Computed values

formula, system, theory, remark, s-orbital spin population in the atom's PAW sphere [electrons], α minus β p-electron population in the atom's PAW sphere [electrons]
amorphous In-Zn oxide (In:Zn = 1:2), "O atom (neighbours Zn at 1.91 Å (which has 4 O), Zn at 1.93 Å (4 O), In at 2.03 Å (4 O); 2.35 Å from the defect) at interstitial H (charge 0; as H on metal; nearest metals Zn at 1.8 Å, Zn at 1.8 Å, In at 3.0 Å, In at 3.1 Å and Zn at 3.2 Å)", HSE06 on r2SCAN geometries, a learned potential made the glass; the structure isn't a minimum in HSE06; this form is never the stable one in HSE06, 0.007, 0.108